First-principles data

When AuMgRbTe$_{2}$ (Cmme) is calculated with DFT-PBEsol (remark: doubtful), the directionally averaged hole effective mass (harmonic mean) is 0.567 m_0.
We ran DFT-HSE06 on an Al$_{3}$NiRh$_{2}$(110) slab (P4/mmm) (t$_{film}$ = 8.4 Å) and found that its theoretical E$_{g}$ is 0.00 eV.
We ran MACE-MPA-0 (machine-learned potential) on Co$_{2}$Ni$_{4}$Pt (Imm2) (remark: without LO-TO splitting) and found that its highest Γ-point phonon frequency is 248 cm-1.
We ran DFT-r2SCAN on Sb$_{\mathrm{Ir}}$ in Ir$_{3}$Nb (Pm$\bar{3}$m) (on 1 of 24 sublattice sites) and found that its cell length a is 3.917 angstrom, its ⟨d$_{NN}$⟩ (dopant site, 12-fold coordination) is 2.831 angstrom and its relative change in mean atomic volume is 1.343 %.
When Zr$_{\mathrm{Ti}}$ (next to 3 In, 8 Pd and 3 Ti) in InPd$_{3}$Ti$_{2}$ (P$\bar{3}$m1) (on 1 of 12 sublattice sites) is calculated with DFT-PBEsol, the density of states within about 0.4 eV of the Fermi energy is 0.935 states/eV per atom.
We ran DFT-HSE06 on a (100) slab of CuIr (approx. thickness: 11 Å, orientation: {111} (parent cubic basis), substitution: Pt for outermost Cu) and found that its electron work function is 5.59 eV.
When Ca2YAu3 (Cmmm) is calculated with PET-OMAD-S (machine-learned potential), the lowest zone-centre optic mode frequency (negative when imaginary) is 36.11 cm-1.
We ran DFT-r2SCAN on a GeIn$_{2}$S(110) slab (I$\bar{4}$2d) (t$_{film}$ = 4.2 Å) and found that its theoretical direct gap E$_{g}$,dir is 1.855 eV.
When Co$_{2}$FeNi$_{2}$ (I4mm) is calculated with EAM (force field), the elastic stiffness constant C$_{44}$ is 109.7 GPa, the Poisson's ratio (Voigt–Reuss–Hill average) is 0.329, the longitudinal wave speed c$_{L}$ in a polycrystal is 5.351 km/s, the transverse acoustic velocity v$_{T}$ in polycrystalline form is 2.703 km/s and the Debye temperature from elastic constants is 404.0 K.
We ran rVV10 on S$_{6}$Se$_{4}$Sn$_{5}$ (C2/m) and found that its ΔH$_{f}$ is -0.41 eV per atom.
When Rh2Co3Ru (P-1) is calculated with SevenNet-l3i5 (machine-learned potential) (remark: doubtful: it relaxed to a cell whose proportions differ from the given one's by over 8%), the isotropic shear modulus μ (Hill approximation) is 63.88 GPa, the aggregate Young's modulus Y (VRH) is 176.6 GPa, the Poisson's ratio (Voigt–Reuss–Hill average) is 0.383, the longitudinal wave speed c$_{L}$ in a polycrystal is 5.612 km/s, the transverse acoustic velocity v$_{T}$ in polycrystalline form is 2.448 km/s and the Debye temperature from elastic constants is 354.1 K.
When the (010) surface of Sr2YSbO6 (P21/c) (8.8 Å film) is calculated with DFT-r2SCAN, the theoretical direct gap E$_{g}$,dir is 2.781 eV.
When Co$_{\mathrm{Ni}}$ in AgNi$_{2}$Zr$_{2}$ (P4/mbm) (on 1 of 12 sublattice sites) is calculated with DFT-HSE06, the density of states within about 0.4 eV of the Fermi energy is 0.560 states/eV per atom.
We ran DFT-r2SCAN on Sn$_{\mathrm{Ti}}$ in inverse perovskite InNTi$_{3}$ (with 4.17% tin) and found that its cell length a is 4.212 angstrom, its ⟨d$_{NN}$⟩ (dopant site, 2-fold coordination) is 2.332 angstrom and its relative change in mean atomic volume is 2.253 %.
When the (100) surface of SrGeV2O8 (C2/m) (8.4 Å film) is calculated with DFT-PBEsol, the ionisation energy is 6.49 eV.
When AlCMoTi (P6$_{3}$mc) is calculated with optB88-vdW, the density of states within about 0.4 eV of the Fermi energy is 0.442 states/eV per atom.
When an AlMgNiRu(110) slab (F$\bar{4}$3m) (t$_{film}$ = 16.8 Å) is calculated with optB88-vdW, the electron work function is 4.23 eV.
When neutral Hf$_{\mathrm{Ti}}$ (14-fold site) in HfNTi$_{4}$ (P$\bar{1}$) (supercell size: 36 atoms, reference: pure elements) is calculated with DFT-PBEsol, the formation enthalpy is 0.30 eV.
When Te$_{\mathrm{I}}$ (site 2 of 5) in CdI$_{2}$ (P$\bar{3}$m1) (on 1 of 30 sublattice sites) is calculated with rVV10, the ΔE$_{sub}$ is 2.06 eV.
When Al$_{3}$GaInSb$_{5}$ (R3m) is calculated with r2SCAN+SOC, the theoretical direct gap E$_{g}$,dir is 0.266 eV.
We ran EAM (force field) on an AlNi$_{3}$(100) slab (Pmmn) (t$_{film}$ = 8.1 Å) and found that its surface energy γ is 1.48 J/m2.
We ran rSCAN on Pb$_{\mathrm{Si}}$ in 1T-SiTe$_{2}$ (on 1 of 9 sublattice sites) and found that its density of states within about 0.4 eV of the Fermi energy is 0.411 states/eV per atom.
We ran DFT-HSE06 on an AuPdSc$_{2}$(110) slab (P4/mmm) (t$_{film}$ = 4.7 Å) and found that its theoretical E$_{g}$ is 0.00 eV.
We ran r2SCAN+D3(BJ)+SOC on a BaGa$_{3}$Pt(100) slab (I4mm) (t$_{film}$ = 8.9 Å) (remark: doubtful: it includes the strain energy of another functional's geometry) and found that its surface energy γ is 1.05 J/m2.